compound	space group	system	functional	result
HfTaC2	P4/mmm	(110) surface, 4.5 Å film	MACE-MPA-0 (machine-learned potential)	E_surf 2.03 J/m2
ZrSiTe	No. 129	neutral silicon-on-tellurium antisite defect (Si_Te), 24-site supercell	PBEsol	average outward movement of the atoms coordinating the defect site -0.038 Å; maximum atomic displacement in the host lattice 0.077 Å